First-principles data

Task: estimate the SevenNet-0 (machine-learned potential) result for MgCdSn2O6 in R3, #146.
Answer: cell volume per atom 12.6 Å^3/atom

Q: What does AM05 give for Cu2ZnSiS2Se2 in P1, #1?
A: The CBM effective mass is 0.16 m_0.

Q: What does HSE06 hybrid DFT give for the Sc3RuAl3Sn2 (10-10) surface in P-62m, #189 (6.0-Å-thick slab)?
A: The DOS near E_F (about ±0.2 eV) is 0.465 states/eV per atom.

Task: estimate the PET-OMat-S (machine-learned potential) result for Y8Ir6CuAu in I4/mmm.
Answer: polycrystalline shear modulus in the Voigt-Reuss-Hill approximation 35.77 GPa, modulus of elasticity (Hill average) 96.78 GPa, maximum zone-centre phonon frequency ω_max of the modelled cell 220.8 1/cm, enthalpy of mixing ΔH_mix from the P4/mmm end members Y4Ir3Au and Y4Ir3Cu 2.303 meV/atom, Poisson's ratio (Hill) 0.353 and longitudinal sound velocity v_l (polycrystalline) 3.841 km s⁻¹

Q: What does r2SCAN meta-GGA give for a neutral native Cu interstitial in CuGa5 in I4/mcm, #140 (Cu-rich environment, 24 atoms per supercell)?
A: The energy of formation is 0.58 eV.

Task: estimate the DFT-LDA result for the AuAg (0 0 1) surface in Pmma, #51 (20.0-Å-thick slab).
Answer: DOS near E_F (about ±0.2 eV) 0.290 states/eV per atom

Q: What does EAM (force field) give for Fe2Pd6Ag in C2/m, #12?
A: The softest optical mode frequency at q = 0 (negative if unstable) is 73.40 1/cm.

Task: estimate the rVV10 result for a sheet of ZrSn2SSe5 in Cm (2 layers).
Answer: cleavage energy 0.38 J/m^2

Task: estimate the r2SCAN+D3(BJ) result for As incorporated on the Sb sublattice (site 2 of 3) in SbS in P-3m1, #164 (1-in-24 replacement) (remark: doubtful: it includes the strain energy of another functional's geometry).
Answer: substitution energy 0.31 eV

Q: What does HSE06 hybrid DFT give for Pb substituting for Ga (2-fold site) in SrNi2Ga9 in P6/mmm (1 in 18)?
A: The DOS near E_F (about ±0.4 eV) is 0.303 states/eV per atom.

Task: estimate the DFT (PBEsol) result for the HfNbTi2C4 (0 1 0) surface in Cm, #8 (7.8-Å-thick slab).
Answer: theoretical bandgap energy 0.00 eV

Q: What does DFT-LDA give for Sn incorporated on the Ga sublattice (site 2 of 4) in Ga4Al2AsSb5 in P1, #1 (1-in-12 replacement)?
A: The theoretical energy gap between occupied and unoccupied states is 0.000 eV.